## film of P4/nmm SrTiN2(001) on I-42m Cu2CdSnTe4(001)
r2SCAN+rVV10 results
work of separation: 0.698 J/m²
shortest distance across: 1.86 Å
interface dipole: -1.51 eV

## film of Fm-3m sodium fluoride (100) on P4_2/mnm tin dioxide (100)
r2SCAN+rVV10 results
work of separation: 0.736 J/m²
shortest distance across: 2.09 Å
interface dipole: -2.71 eV